DFT results

| Compound | Space group | Case | Method | Result |
|---|---|---|---|---|
| (10-14)-oriented Nd2InTe surface | R-3m | - | r2SCAN | surface energy 0.65 J/m2 |
| LiNiSbO4 | Imma | - | r2SCAN+U | bulk modulus 114 GPa |
| LiRuGe4 | I4/mcm | - | r2SCAN | shear modulus 74 GPa; Young's modulus 176 GPa |
| AgMg2AlSe4 | I-42m | - | HSE06 | net magnetic moment 0.00 μB/atom |
| Sc4SnN3 | P63/mmc | - | r2SCAN, for its lowest face | surface energy 1.45 J/m²; work function 2.95 eV |
| EuMoO4 | I41/a | - | HSE06 | formation energy -2.54 eV/atom |
| Y8V7MoO32 | I-4 | - | B3LYP | density 4.76 g/cm³; energy above competing phases 58 meV/atom |
| Pd3Si | Pnma | neutral point defect Va_Pd, Pd-rich growth conditions | r2SCAN | formation energy 1.50 eV |
| Ti2Ge | P63/mmc | - | r2SCAN | formation energy -0.61 eV/atom |
| (100)-oriented Na2AgIn3 surface | Pmm2 | - | RPBE | adsorption energy of whole N2 in RPBE -0.07 eV |
| Sr3B2S6 | C2/c | - | HSE06 | calculated least direct gap 3.28 eV |
| Tm2MgTiO6 | P21/c | - | r2SCAN | volume 10.9 Å³/atom |
| (0001)-oriented CuGeAsSe surface | R3m | - | r2SCAN+rVV10 | surface energy 0.52 J/m2 |
| Nb4Fe2N | Fd-3m | - | r2SCAN | formation energy -0.47 eV/atom |
| (100)-oriented Mg3Au2Ga3 surface | Cmcm | slab: large | learned potential, on a structure that it relaxed and DFT didn't | adsorption energy of Cl by a learned potential, on a structure that it relaxed and DFT didn't -2.43 eV; adsorption energy of OH by a learned potential, on a structure that it relaxed and DFT didn't -2.11 eV; adsorption energy of Cl less that of OH by a learned potential, on a structure that it relaxed and DFT didn't -0.321 eV |
| Mg6VO8 | Fm-3m | - | r2SCAN | largest atomic moment 0.77 μB; magnetisation 0.00 T; lead of parallel spins over the best other order -2 meV per magnetic atom |